[r2SCAN] an extra Ba atom in amorphous Si2N2O, charge 0, mean over cells' lowest sites (remark: a learned potential made the glass; the guest binds to a flaw of the glass in some cells): net spin moment = 0.0 μB
[r2SCAN] niobium nitride [P6̄m2, No. 187], Sb diffusion by exchange with a vacancy, on Nb's site, paired with a vacancy of Nb (remark: not checked against measurements): solute-vacancy binding energy (positive if they attract) = 0.31 eV
[RPBE] isolated V adatom on O-terminated TiN(111) (a full O monolayer in place of the next N layer) (remark: the same calculation in r2SCAN+rVV10 missed its lab check on metal adatoms; functionals disagree on its spin; an idealized termination): adsorption energy from the free atom (negative if bound) = -3.785 eV
[transition-state theory on r2SCAN+rVV10 with PBEsol's prefactor] a single Ru adatom at an A step (with a square microfacet), with Mn in every third site of its edge, of Ru(0001) (remark: this method missed its lab check on barriers; the program warned about an electronic state; the added element's arrangement is assumed; the prefactor is assumed, and may be tenfold off): rate per path of descending the step by exchange (25 °C) = 170000 s⁻¹, rate per path of descending the step by exchange (100 °C) = 5e+06 s⁻¹, rate per path of descending the step by exchange (250 °C) = 2.3e+08 s⁻¹, rate per path of descending the step by exchange (400 °C) = 2e+09 s⁻¹